Simulation summary

* low-density non-crystalline InGaZnO₄ (mass density 4.75 g/cm³), O atom (neighbours In at 2.00 Å (which has 4 O), In at 2.02 Å (4 O); 1.95 Å from the defect) with the most spin in its sphere at an O vacancy holding one H (charge 0; as H on metal; the missing O was bonded to 3 In; nearest metals In at 2.2 Å, In at 2.3 Å, In at 2.4 Å, Zn at 3.2 Å and In at 3.7 Å): HSE06 on r2SCAN geometries (remark: a learned potential made the glass; it may ionize in a larger cell; this form is never the stable one in HSE06) net s spin on the atom (in its PAW sphere) 0.006 electrons, net p spin on the atom (in its PAW sphere) 0.187 electrons